Calculated properties

Compound; Space group; Case; Functional; Result
intermetallic Y5AgZn2; Fmmm; Al-on-Zn substitution, on 1 of 8 sublattice sites; HSE; D(E) averaged from about 0.4 eV below to about 0.4 eV above EF 0.828 states/eV per atom
InCaB2O6; R-3; Si-on-In substitution, on 1 of 4 sublattice sites; r²SCAN; D(E) averaged from about 0.4 eV below to about 0.4 eV above EF 0.453 states/eV per atom
TaPd6Zn; P4/mmm; neutral C interstitial, 32-atom cell; HSE; D(E) averaged from about 0.4 eV below to about 0.4 eV above EF 0.164 states/eV per atom
iron iridium silicide (Fe3IrSi4); R3; -; BEEF-vdW; "D(E) averaged from about 0.4 eV below to about 0.4 eV above EF 0.704 states/eV per atom; DOS spin polarization near EF -25.71 %; largest local spin magnetic moment μ_spin 0.995 μ_B"
intermetallic HfCoAl2; P4/mmm; Ti-on-Hf substitution, on 1 of 8 sublattice sites; r²SCAN; "D(E) averaged from about 0.4 eV below to about 0.4 eV above EF 0.494 states/eV per atom; DOS spin polarization near EF -13.11 %; largest local spin magnetic moment μ_spin 0.860 μ_B"
Ta4CN3; P-6m2; As substituting for N (site 1 of 2), 1 in 12; revTPSS; D(E) averaged from about 0.4 eV below to about 0.4 eV above EF 0.367 states/eV per atom
strontium nickel germanide (SrNiGe3); I4mm; Co-on-Ni substitution, on 1 of 5 sublattice sites; vdW-DF-cx; D(E) averaged from about 0.4 eV below to about 0.4 eV above EF 0.354 states/eV per atom
SnHfNb2S8; P2/m; neutral S vacancy (next to 1 Nb and 2 Sn), 24-atom cell; HSE03; D(E) averaged from about 0.4 eV below to about 0.4 eV above EF 0.310 states/eV per atom
strontium titanium oxide (SrTi4O8); R-3m; La-on-Sr substitution, on 1 of 4 sublattice sites; DFT-LDA; D(E) averaged from about 0.4 eV below to about 0.4 eV above EF 0.597 states/eV per atom
intermetallic YbNiAl; P31m; -; HISS; D(E) averaged from about 0.4 eV below to about 0.4 eV above EF 0.461 states/eV per atom
Sn7Ge4Si; P3m1; neutral Ge vacancy (site 2 of 4), 36-atom cell; r²SCAN; D(E) averaged from about 0.4 eV below to about 0.4 eV above EF 0.217 states/eV per atom
intermetallic AgCuIn2Bi2; F222; -; GGA-PBEsol; D(E) averaged from about 0.4 eV below to about 0.4 eV above EF 0.372 states/eV per atom